First-principles data

Formula  Symmetry  Case  Theory  Remark  Ionization potential [eV]
ordered Si<sub>0.5</sub>Sn<sub>0.5</sub>(100)  Pmna  8.3 Å film, hydrogen-capped  LDA  -  4.6
Pt<sub>3</sub>Se<sub>10</sub>Zr<sub>2</sub>  C2/m  nanosheet, 1 layer  r2SCAN+rVV10  -  5.6
Cl<sub>4</sub>KTl(001)  I4<sub>1</sub>/a  3.8 Å film  HSE12s  -  8.9
Eu<sub>2</sub>O<sub>2</sub>S(11-20)  P-3m1  5.8 Å film  HSE06  -  4.7
Cl<sub>3</sub>Co  C2/m  nanosheet, 2 layers  HISS  -  8.9
CdHgSe<sub>3</sub>Zn(010)  Cm  10.5 Å film  HSE06  -  6.1
CdCl2-type CoCl2  R-3m  sheet, 3 layers  r2SCAN+rVV10  -  6.9
Br<sub>6</sub>Tl<sub>2</sub>Zr(110)  C2/m  11.9 Å film  LDA  doubtful: the cells may differ in a second way, such as a distortion that only some of them made, so their differences needn't come from the stated change  6.7